First-principles data

Calculations on a neutral P antisite on the Cu site in FrNa2Cu3P2 [R-3m] (supercell size: 32 atoms) with DFT (r2SCAN) yield a displacement d_max of the most displaced host atom of 0.363 angstrom.

Calculations on Hf2TaRu [P4/mmm] with MS1 yield a N(E) within ~0.2 eV of EF of 0.864 states/eV per atom and a mean Fermi velocity ⟨vF⟩ of 4.547 10⁵ m/s.